First-principles data

[AM05] palladium monotelluride (PdTe) [P6₃mc]: near-Fermi-level density of states (DOS, window half-width ≈ 0.2 eV) = 0.854 states/eV per atom